rhombohedral Fe<sub>2</sub>Co<sub>2</sub>Al intermetallic [R-3m], (0001) slab, 4.1 Å film | TASK | WF 3.57 eV
hexagonal Ag<sub>3</sub>ZnIn<sub>3</sub> intermetallic [P6<sub>3</sub>/mmc], (0001) slab, 11.1 Å film | HISS (remark: doubtful: it includes the strain energy of another functional's geometry) | specific surface energy 0.75 J/m2
cubic CuBC<sub>4</sub>N<sub>4</sub> [P-43m], point defect Pt<sub>Cu</sub>, 1 in 4 | HSE06 (remark: doubtful) | calculated maximum gap around the Fermi energy 2.974 eV
monoclinic Hf<sub>3</sub>Zr<sub>2</sub>S<sub>4</sub>Se<sub>6</sub> [Cm] | EV93 | harmonic average of the effective mass of holes over crystal directions 0.325 mₑ
(11-20)-oriented rhombohedral ordered Ba<sub>0.5</sub>Sr<sub>0.5</sub>F surface [R-3m], 6.6 Å film | HISS+SOC | DOS near E<sub>F</sub> (about ±0.2 eV) 0.263 states/eV per atom
tetragonal HfPt<sub>2</sub>Au intermetallic [P4/mmm], (110) slab, 9.7 Å film | LDA | DOS near E<sub>F</sub> (about ±0.2 eV) 0.405 states/eV per atom
(110)-oriented cubic gold nickel antimonide AuNiSb surface [F-43m], 6.4 Å film | r²SCAN (remark: doubtful) | DOS near E<sub>F</sub> (about ±0.2 eV) 0.541 states/eV per atom
rhombohedral tantalum vanadium molybdenum carbide TaVMoC<sub>2</sub> [R3m], neutral vanadium antisite on the Mo site, 35-atom cell, from the pure elements | r²SCAN | E<sub>f</sub> -0.76 eV